Calculated properties

crystal; case; method; remark; stable charge state at the VBM of InP [e]; most stable defect charge when the Fermi energy is at the bottom of the InP conduction band [e]
V_O near the Al₂O₃/InP(001) interface (In-terminated InP); 5.8 Å into the amorphous Al2O3 from interface 2, the lower cation-terminated (001) face of InP against Al2O3, at a site bonded to 3 Al; HISS; "one site in one model; shallow levels aren't counted; a nearby site is lower; a lower state of another sort isn't counted; a lower structure may be missing"; 2; 0.00